formula; symmetry; case; method; mean distance to the nearest neighbour [Å]; mean distance from the As site to its 3 nearest neighbours [Å]
NaLiBe2As2; P-3m1; on the lattice of NaLiBe2P2; PBEsol; 2.354; 2.106